## dehydrated a-SiO2 (strained, exposed Si sites, 1.4 free OH nm⁻²), surface Si atom (bonded to 4 O, and to Mo of the adsorbate; 1.4 Å below the adsorbate-free surface's top heavy atom) beside intact adsorbed Mo(C6H6)2, coverage 0.69 per nm²
r2SCAN+rVV10 results
remark: one small patch, and a learned potential made the glass; the surface is metastable, as it has a lower form
shortest Si-O bond distance: 1.70 angstrom
maximum Si–O bond length: 1.75 angstrom
length of the Si-Mo bond to the adsorbed species: 2.96 angstrom

## monoclinic hafnium dioxide, magnesium-on-hafnium substitution (MgHf), charge +1, 1 unpaired electron
r²SCAN results
remark: rough, as a distortion around the defect is nearly unstable
spring constant for stretching between magnesium and the closest oxygen atom: 3.7 eV/Å²
radial Mg–O force constant kr (2nd closest neighbouring O atom): 3.0 eV/Å²
Mg–O bond-stretching force constant k (3rd closest O atom): 6.0 eV/Å²
bond-stretching force constant k between Mg and its 4th closest O atom: 2.1 eV/Å²
bond-stretching force constant k between Mg and its 5th closest O atom: 0.4 eV/Å²
bond-stretching force constant k between Mg and its 6th closest O atom: -0.6 eV/Å²